decomposition of adsorbed CH2CH to adsorbed CH2 and adsorbed CH on the Rh(211) surface / RPBE//rev-vdW-DF2 (remark: not checked against measurements) / reaction energy (each species adsorbed separately): -0.05 eV